We ran r2SCAN+rVV10 on the reaction N-H* + ZrCp(NMe2)3 → N-Zr(NMe2)3* + CpH (ZrCp(NMe2)3 = (cyclopentadienyl)tris(dimethylamido)zirconium) on a-Si₃N₄ surface bearing 4.3 NH₂ groups and 4.3 NH groups per nm² (in-plane cell area 1.16 nm²) (remark: includes a surface proton's move; its edge-sharing tetrahedra may be unusually reactive; one patch of a glass that a learned potential made; the slab has a lower form) and found that its d(Zr–N) of the new bond in the product is 2.53 angstrom.
We ran r2SCAN+rVV10 on the reaction OH* + aniline → NHPh* + H2O (surface group's replacement) on m-ZrO₂(1̄11) surface hydroxylated with 4.5 bridge-bonded OH per nm² (in-plane supercell area 1.33 nm²) (remark: the product isn't quite the equation's) and found that its d(Zr-N) of the new bond, product is 2.17 angstrom.